According to HSE06 hybrid DFT, Pd5CoFe4Mn2 in Pmm2 (remark: not the ground state) has a theoretical band gap of 0.00 eV. At the HSE06 hybrid DFT level, Ir2Na2RbK3Br12 in Cm shows a theoretical band gap of 3.18 eV. According to HSEsol, Mg2CaAsSb (11-20) in P3m1 (6.7 Å thick layer) has a theoretical band gap of 1.43 eV. According to HSE06 hybrid DFT, GaCo2Ir (110) in F-43m (8.2 Å thick layer) has a theoretical band gap of 0.00 eV. According to DFT-LDA, a sheet of CdSbO2F in P21/m (2 layers) has a theoretical band gap of 2.02 eV. At the HSE06 hybrid DFT level, SnHf2In4O12 in P1 shows a theoretical band gap of 3.75 eV. At the r2SCAN meta-GGA level, CuLaAs in Cmcm shows a theoretical band gap of 0.00 eV. At the r2SCAN meta-GGA level, a thin film exposing the (100) face of AlZr2Si2 (approximately 8 Å thick, indexed in the ordered unit cell, with In on the outermost Al sites) shows a theoretical band gap of 0.00 eV. According to MS0, a 2D sheet of lutetium oxide bromide in R-3m (layer count 2) has a theoretical band gap of 4.37 eV. At the HSE06 hybrid DFT level, Ni2PdFe2Mn in P4/mmm shows a theoretical band gap of 0.00 eV. At the HISS+SOC level, Ga3In2P2Sb3 in Cm shows a theoretical band gap of 0.83 eV. At the HSE06 hybrid DFT level, Ag5Pd4 (001) in I4/mmm (7.9 Å thick layer) shows a theoretical band gap of 0.00 eV.